Calculated properties

Crystal & Space group & Case & Theory & Remark & Lower limit of the stable charge states [e] \\
\hline
ordered Mg$_{0.75}$Cd$_{0.25}$Te & No. 215 & tin at the tellurium position (SnTe), alloy with an ordered atomic arrangement & r2SCAN+rVV10 with HSE06 band edges & a further charge may be stable; a charge may not be stable & -2 \\